Computed values

According to HSE06, AgCd2S4Tl [I-42m] has a calculated gap between filled and empty levels of 1.165 eV. At the HSE06 level, the Ga_Sb^0 defect (site 5 of 5) in Al5As2Ga2Sb5 [R3m] (42-atom cell) shows a calculated gap between filled and empty levels of 0.000 eV. At the rev-vdW-DF2 level, CdHg7S3Te5 [P1] shows a calculated gap between filled and empty levels of 0.000 eV. At the rVV10 level, the Ag_Sn defect (site 1 of 2) in S2Sn [R-3m] (1 in 12) (remark: doubtful: the moment doesn't fit the electron count, so bands are partly filled on this k-mesh) shows a calculated gap between filled and empty levels of 0.000 eV. At the r²SCAN level, Bi substituting for Sb in Fr2RbSb [P63/mmc] (1 in 8) shows a calculated gap between filled and empty levels of 0.111 eV. According to optB88-vdW, the Cu_Ge defect in As4Cd2Ge [Pnma] (1 in 4) has a calculated gap between filled and empty levels of 0.000 eV. At the evGW0@r²SCAN level, the Pd_Al defect in YAP (AlO3Y) (25% Pd) shows a calculated gap between filled and empty levels of 3.033 eV. According to r²SCAN, the V_Cu^0 defect in CuO4Se [C2/c] (36-atom cell) has a calculated gap between filled and empty levels of 0.000 eV. At the r²SCAN+rVV10 level, the Te_Sb defect (site 3 of 4) in GaIn5Sb6 [Pmm2] (1 in 12) shows a calculated gap between filled and empty levels of 0.000 eV. According to DD-r²SCANH, the Ta_Mg defect (4-fold site) in Mg2O4Si [Cmc21] (1 in 12) has a calculated gap between filled and empty levels of 4.642 eV, a net spin moment of the cell of 1 μB and a largest spin moment on one atom of 0.774 μB. According to GFN1-xTB (tight binding), a neutral Cu interstitial in Mo2S3Se [Pmc21] (24-atom cell) (remark: doubtful: it relaxed to a cell whose proportions differ from the given one's by over 8%) has a calculated gap between filled and empty levels of 0.000 eV. According to HSE06, the Sb_P^0 defect (site 1 of 2) in AsGa6P2Sb3 [P3m1] (36-atom cell) has a calculated gap between filled and empty levels of 0.194 eV. According to HSE06, the N_O defect in FrO2Y [P63/mmc] (1 in 16) has a calculated gap between filled and empty levels of 1.958 eV, a net spin moment of the cell of 1 μB and a largest spin moment on one atom of 0.782 μB. According to evGW0@r²SCAN, the Ag_In defect in thortveitite-type Ge2In2O7 (1 in 6) has a calculated gap between filled and empty levels of 2.171 eV. At the optB88-vdW level, the P_Sb^0 defect in ordered InP0.75Sb0.25 [R3m] (32-atom cell) shows a calculated gap between filled and empty levels of 0.000 eV. At the HSE06 level, the Ga_Cu defect in cubic Cu3N (1 in 24) shows a calculated gap between filled and empty levels of 0.195 eV.